DFT results

PBEsol gives VWMo2Si8 (P4/mmm) a V/N of 13.1 Å³/atom.